First-principles data

CuSn₄ (Ccce, no. 68), (110) slab, slab thickness = 8.3 Å
functional: WC
surface energy: 0.61 J/m²